DFT results

crystal; method; remark; result
PtCoO2 (01-12) [R-3m]/germanium (110) [Fd-3m]; r²SCAN+rVV10; this method failed a lab check: work of separation; work of separation per unit area 1.72 J m⁻²
tantalum triselenide (10-1) [P21/m]/LaAsTe (100) [Pnma]; r²SCAN+rVV10; this method failed a lab check: work of separation; work of separation per unit area 0.678 J m⁻²
I4/mmm RbAgO(100) on P63/mmc WSe2(0001); r²SCAN+rVV10; -; "work of separation per unit area 0.160 J m⁻²; shortest interatomic distance across the interface 3.34 Å; interface dipole potential step ΔV -0.812 eV"
hafnium oxide (111) [Fm-3m] grown on strontium oxide (100) [Fm-3m]; r²SCAN+rVV10 with HSE06 band edges; -; "valence-band edge of HfO2 above that of SrO -1.35 eV; conduction-band edge of HfO2 above that of SrO -0.689 eV"
diplatinum silicide contact to AlGaAs2 (110); r²SCAN with HSE06 band edges; "this method failed a lab check: a barrier's change between two contacts on one III–V crystal; this method failed a lab check: a barrier's change between two nitrides or other such compounds on Si or Ge"; "electron Schottky barrier 0.942 eV; hole Schottky barrier 0.798 eV"
vanadium phosphide (10-10) [P63/mmc]/copper (100) [Fm-3m], coincidence cell 3; r²SCAN+rVV10; -; "work of separation per unit area 2.59 J m⁻²; shortest interatomic distance across the interface 2.18 Å; contact potential difference 0.245 eV"
hafnium oxide (001) [P42/nmc] grown on zinc metagermanate (0001) [R-3]; r²SCAN+rVV10 with HSE06 band edges; -; "valence-band edge of HfO2 above that of ZnGeO3 -1.05 eV; conduction-band edge of HfO2 above that of ZnGeO3 0.790 eV"
sodium yttrium sulfide (10-14) [R-3m]/magnesium antimonide (0001) [P-3m1], coincidence cell 3; r²SCAN+rVV10; -; "work of separation per unit area 0.847 J m⁻²; shortest interatomic distance across the interface 2.50 Å; interface dipole potential step ΔV -0.460 eV"